Computed values

NiBeP (F-43m) / r2SCAN meta-GGA / compression modulus 169 GPa
La4Ga6O15 (Ima2) / r2SCAN meta-GGA / compression modulus 130 GPa
BiSc2Te3 (P-3m1) / r2SCAN+D4 / compression modulus 25 GPa
Mo4BS8Br3 (P-6) / r2SCAN+rVV10 / compression modulus 35 GPa
Co3Ni2Pt3Cu (C2) / r2SCAN meta-GGA / compression modulus 215 GPa
Y2Cu(SO4)2(TeO3)2 (P-1) / r2SCAN+U / compression modulus 58 GPa
Ca2AsF3 (P2221) / r2SCAN meta-GGA / compression modulus 66 GPa
Cs2CuVTe3S (P-1) / r2SCAN meta-GGA / compression modulus 15 GPa
ordered K0.5Li0.5Si (I41/acd) / r2SCAN meta-GGA / compression modulus 15 GPa
ScPtBe (Cmcm) / r2SCAN meta-GGA / compression modulus 142 GPa
Y5Pt2In4 (Pbam) / r2SCAN meta-GGA / compression modulus 76 GPa
ThPt15In2Sn2 (R-3m) / r2SCAN meta-GGA / compression modulus 211 GPa
Mg5Ni8O13 (P3) / r2SCAN+U / compression modulus 194 GPa
LaCuZn12 (Fm-3c) / r2SCAN meta-GGA / compression modulus 98 GPa
LaSmGd2Cu2TiO10 (P21) / r2SCAN+U / compression modulus 141 GPa
Tl2CdGeTe4 (I-42m) / r2SCAN meta-GGA / compression modulus 23 GPa